clean monoclinic HfO2(-111) surface, surface Hf atom (bonded to 6 O, and to N of the adsorbate; 1.2 Å below the adsorbate-free surface's top heavy atom) beside reacted SiH2(NHtBu)2 (split into C4H12NSi (on Hf and O) and C4H10N (on Hf)), adsorbed at a surface density of 0.76 × 10¹⁴ per cm² by r2SCAN ΔSCF on r2SCAN+rVV10 geometries (remark: its lab check passed, but had no case like this; its calibration, in a metal, may not carry over; other products may be lower; less sure for a transition metal in a compound) => core-level Hf 4f7/2 binding energy (from the vacuum level of the adsorbate-free surface, calibrated to one measured line) 21.12 eV
(101) surface of α-cristobalite SiO2 with a single-silanol density of 4.9 nm⁻², Hf atom (in C6H15HfN2; bonded to 2 N and C, and to 2 O of the surface) of the adsorbed product of the step O-Hf(NEtMe)3* → O-Hf(NEtMe)(NMeCHMe)* + HNEtMe (earlier: Hf(NEtMe)4 binds at O-H and loses NEtMe as HNEtMe), adsorbed at a surface density of 0.61 × 10¹⁴ per cm² by PBEsol ΔSCF on r2SCAN+rVV10 geometries (remark: its lab check passed, but had no case like this; its calibration, in a metal, may not carry over; the product may have lower forms; less sure for a transition metal in a compound) => core-level Hf 4f7/2 binding energy (from the vacuum level of the adsorbate-free surface, calibrated to one measured line) 20.62 eV